DFT results

ZrCu2S3 [No. 11] / rVV10 / energy of formation: -0.9 eV/atom
In3AgAu2Y2Ca [No. 44] / DFT-LDA (remark: doubtful: it includes the strain energy of another functional's geometry) / energy of formation: -0.7 eV/atom
La8P4S3 [C2/m] / r2SCAN meta-GGA / energy of formation: -2.0 eV/atom
InAlMgTe4 [No. 40] / WC (remark: doubtful: it includes the strain energy of another functional's geometry) / energy of formation: -0.5 eV/atom
Ti5Hf2N7 [No. 166] / HSE06 hybrid DFT / energy of formation: -1.8 eV/atom
VMoSe2Te2 [No. 6] / HSE06 hybrid DFT (remark: doubtful: it includes the strain energy of another functional's geometry) / energy of formation: -0.5 eV/atom
Pb4Mg3Se7 [No. 12] / vdW-DF2 (remark: doubtful: it includes the strain energy of another functional's geometry) / energy of formation: -0.9 eV/atom
WMoU2B8 [No. 38] / DFT (PBEsol) / energy of formation: -0.5 eV/atom
VNiGe [P21/m] / r2SCAN meta-GGA / energy of formation: -0.3 eV/atom
RhPd3Cr12 [No. 202] / MS1 / energy of formation: 0.4 eV/atom
Ni4Co3 [No. 139] / PET-OMat-S (machine-learned potential) / energy of formation: 0.0 eV/atom
Pd3TeS2 [No. 155] / rSCAN (remark: doubtful: it includes the strain energy of another functional's geometry) / energy of formation: -0.2 eV/atom
PbCo3Ir3Mn3Si2 [No. 44] / MACE-MPA-0 (machine-learned potential) / energy of formation: -0.2 eV/atom
Sn4AuCo2 [No. 166] / r2SCAN meta-GGA / energy of formation: 0.0 eV/atom
InSb2Te2Se2 [No. 10] / r²SCAN+D3(BJ) (remark: doubtful: it includes the strain energy of another functional's geometry) / energy of formation: -0.2 eV/atom
GaAlPSb [No. 6] / SCAN (remark: doubtful: it includes the strain energy of another functional's geometry) / energy of formation: -0.3 eV/atom
YRhGe [Pnma] / DFT-LDA (remark: doubtful: it includes the strain energy of another functional's geometry) / energy of formation: -1.0 eV/atom
Cd4SSe2Te [Amm2] / PBEsol+D3(BJ) (remark: doubtful: it includes the strain energy of another functional's geometry) / energy of formation: -0.4 eV/atom
CrMn2Si [P4/mmm] / MACE-MPA-0 (machine-learned potential) / energy of formation: -0.3 eV/atom
RuIr2Ti4 [No. 2] / PET-OMat-S (machine-learned potential) / energy of formation: -0.8 eV/atom
MoTa2 [No. 139] / r²SCAN+SOC (remark: doubtful: it includes the strain energy of another functional's geometry) / energy of formation: -0.2 eV/atom
Nb2TiSnS8 [No. 8], atomically thin sheet, 1-layer slab / optPBE-vdW (remark: doubtful: it includes the strain energy of another functional's geometry) / energy of formation: -1.0 eV/atom
CuMnZr2 [No. 123] / HSE06 hybrid DFT (remark: doubtful: it includes the strain energy of another functional's geometry) / energy of formation: 0.2 eV/atom
Al3Ni2Pt [No. 164] / DFT (PBEsol) / energy of formation: -0.8 eV/atom